{"compound": "monoclinic Si2GeC", "space_group": "#8", "method": "AM05", "energy of mixing from SiC and SiGe in the P63mc structure [meV/atom]": 247.0}